DFT results

PBE0-D3(BJ)/SMD//B3LYP-D4 gives the aqueous cleavage of the Si-N bond of Si(NH2)2(OH)-NH2 (a cluster model of silicon nitride) by HF with HCl (3 further explicit waters, etchant at 1 mol/L, its parts already together, associative path) (remark: this method missed its lab check) a relative free energy ΔG of the adduct INT3 at 25 °C with the separated reactants as reference of -97.1 kJ mol⁻¹, a ΔG(TS4) vs. separated reactants (Si-F formation, 25 °C) of -69.0 kJ mol⁻¹, a relative Gibbs energy of intermediate 4 (adduct, 25 °C, separated reactants taken as zero) of -158.4 kJ mol⁻¹, a Gibbs energy at 25 °C of the fifth transition state, in which the silicon–nitrogen bond breaks, measured from the separate reactants of -119.1 kJ mol⁻¹ and a Gibbs free energy change from the separated reactants to the product complex at 25 °C of -165.0 kJ mol⁻¹. DFT (r2SCAN) predicts that substitutional La on the Ti site in amorphous TiB2 (mean of the per-site values) (remark: not checked against measurements; a learned potential made the glass; some hops differ from the host atom's; sites were chosen for an easy hop of the host's atom) has an Eb(solute–V_Ti), neighbouring pair, positive for attraction of 0.92 eV and a relative activation energy for vacancy hopping vs Ti (barrier difference less binding) of -1.96 eV. rev-vdW-DF2 gives SiH3N(CH3)2(ads) → N(CH3)2(ads) + SiH3(ads) on Si-terminated TiSi2(111) (C54 phase) precovered with 1.7×10¹⁴ C6H6 per cm² (supercell area of 1.82 nm²) (remark: the barrier may be too high, as the path starts above the reactants' lowest state) a transition-state N–Si bond length for the bond being broken of 2.42 Å, an abs(ν_imag) at the TS, rigid slab of 69 cm-1, a net adsorbate charge at the transition state from Bader analysis of -0.79 e and a zero-point vibrational energy correction to the forward reaction barrier of 0.00 eV. r2SCAN with HSE06 band edges gives K substituting for Sn in inverse spinel O4SnZn2 (P4122) (growth conditions chosen to minimise the dopant's formation energy, chemical potentials of -2.36 eV (K) and -3.41 eV (Sn) referenced to the elements) (remark: not converged with the cell's size; not checked against measurements) a formation energy in the 0 charge state with the Fermi level at the valence band maximum of 6.70 eV. DFT (r2SCAN) gives cleavage through a sheet of Sn on Ge sites in the (111) plane of Ge (Fd-3m) (1.79 Sn per nm² or 1 per 4 primitive cells of the plane, neutral cell, cut between atomic planes 2.46 Å apart, with Sn on the relaxed surface after cleaving) a net Bader charge of tin of 0.34 e, a shortest Sn-Ge interatomic distance of 2.694 Å and a signed perpendicular distance Δz of Sn above the outermost atom of the host of 0.29 Å. hybrid DFT (HSE06) predicts that the Zr–O complex (Zr_{Si}–O_{i}) in alpha-quartz O2Si (P3221) (charge -1, spin 1/2, about C1 symmetry, nucleus: Zr with 5 O at 1.95 to 2.06 Å, part of the defect, 2.06 Å from the atom with the most spin) has a ⁹¹Zr quadrupole coupling constant CQ of -36.6 MHz, a quadrupolar asymmetry parameter ηQ of 0.43, an integrated spin magnetization in the atom's Voronoi volume of -0.022 electrons, a PAW-sphere s spin population of the atom of -0.004 electrons, a Np↑ − Np↓ in the atom's PAW sphere of -0.001 electrons and a d-orbital spin population in the atom's PAW sphere of -0.016 electrons. DFT (r2SCAN) gives P diffusing interstitially in CTi (Fm-3m) (at rest: P in a C site, C expelled, highest 3D-diffusion saddle, P neighbours 2 C, 1 Ti, host Ti off lattice sites) a net Bader charge of phosphorus of 1.19 e and a phosphorus atomic volume V from Bader partitioning of 8.5 Å^3. RPBE-D3//r2SCAN+rVV10 gives SiH(NMe2)3 adsorbed on bare InP(110) (coverage 0.68 per nm², intact) (remark: the same calculation in r2SCAN+rVV10 missed its lab check) an adsorption energy (negative if bound) of -0.76 eV.